Compound, Space group, Method, Remark, Enthalpy of mixing ΔH_mix from the Immm end members SrRu2Ga5 and CaRu2Ga5 [meV per atom]
SrCaRu4Ga10, C2/m, HISS, doubtful: the cell and its end members may not have kept one structure, 0.738